{"compound": "MoReSe4", "system": "sheet", "method": "DFT-PBE", "workfunction [eV]": 4.30}